Simulation summary

Crystal	Space group	System	Method	Remark	Result
β-carborundum	-	Fe_{Si} defect, overall spin moment 3 μB when the defect charge is +1, 4 μB when it is 0	r2SCAN + one-dimensional multiphonon theory with HSE06 coupling	a lower electronic state was found; from an extrapolated curve; other routes probably dominate; such values missed their lab check badly, and real capture can be far faster	direct multiphonon capture cross-section at 300 K (electron capture at charge +1) 1.5e-18 cm²
corundum (aluminium oxide)	-	Re_{Al} defect, overall spin moment 2 μB when the defect charge is +2, 3 μB when it is +1	HISS + one-dimensional multiphonon theory with HSE06 coupling	depends on where the coupling is taken; such values missed their lab check badly, and real capture can be far faster	direct multiphonon capture cross-section at 300 K (hole capture at charge +1) 2.6e-21 cm²
wurtzite GaN	P63mc	O on N's site next to interstitial H, net spin 1 μB at charge +1 and 0 μB at charge 0, in a metastable form at charge 0	HSE06 + one-dimensional multiphonon theory	one charge is never the lowest (negative U); the pair isn't bound at some charges; near or past the s-wave limit, so it only shows fast capture; such values missed their lab check badly, and real capture can be far faster	direct multiphonon capture cross-section at 300 K (electron capture at charge +1) 1e-13 cm²; direct multiphonon capture cross-section at 450 K (electron capture at charge +1) 1.4e-13 cm²; direct multiphonon capture coefficient at 300 K (electron capture at charge +1) 2.6e-06 cm³/s; activation energy of the capture cross-section near 300 K (electron capture at charge +1) 0.02 eV
indium gallium zinc oxide	P2/m, No. 10	Al_{Zn}–Vac_{Zn} pair, ordered cations, spin moment of 1 μB in the +2 charge state and 0 μB in the +1 charge state	HISS + one-dimensional multiphonon theory with HSE06 coupling	one charge is never the lowest (negative U); such values missed their lab check badly, and real capture can be far faster	direct multiphonon capture cross-section at 300 K (hole capture at charge +1) 2e-18 cm²
monoclinic zirconium oxide	P2_1/c, No. 14	Ni_{Zr} defect, spin-polarized, total moment 2 μB at charge state +2 and 1 μB at charge state +1, not the lowest-energy structure but a metastable one at charge state +2	HSE06 + one-dimensional multiphonon theory	the same atoms are lower as another defect; the host also self-traps holes; from an extrapolated curve; such values missed their lab check badly, and real capture can be far faster	direct multiphonon capture cross-section at 300 K (hole capture at charge +1) 1.9e-18 cm²; direct multiphonon capture cross-section at 150 K (hole capture at charge +1) 3.2e-20 cm²; direct multiphonon capture cross-section at 450 K (hole capture at charge +1) 1.4e-17 cm²; direct multiphonon capture coefficient at 300 K (hole capture at charge +1) 1.2e-11 cm³/s; activation energy of the capture cross-section near 300 K (hole capture at charge +1) 0.14 eV
diamond cubic elemental silicon	Fd-3m, No. 227	Au_{Si}–S_{Si} pair, overall spin moment 2 μB when the defect charge is +1, 1 μB when it is 0	HISS + one-dimensional multiphonon theory with HSE06 coupling	the spin is unsure; from an extrapolated curve; other routes probably dominate; such values missed their lab check badly, and real capture can be far faster	direct multiphonon capture cross-section at 300 K (hole capture at charge 0) 4.4e-19 cm²